First-principles data

r2SCAN, from the Fermi surface gives ScHf [P-6m2] a mean plasma energy ħω_p of 3.46 eV. r2SCAN, from the Fermi surface predicts that cubic TaZn3 [Pm-3m] has a mean plasma energy ħω_p of 4.87 eV. r2SCAN, from the Fermi surface predicts that orthorhombic Sc2RhCu [Pmma] has a mean plasma energy ħω_p of 4.55 eV. r2SCAN, from the Fermi surface gives monoclinic Th4B2C5 [C2/m] a mean plasma energy ħω_p of 1.61 eV.